Calculated properties

Compound & Space group & Theory & Quadrupole asymmetry parameter for copper & Modulus of the copper nuclear quadrupole coupling e²Qq/h [MHz] & Highest NQR transition frequency for Cu [MHz] \\
\hline
TaPdPtCu & I-4m2 & r2SCAN & 0.00 & 3.32 & 1.66 \\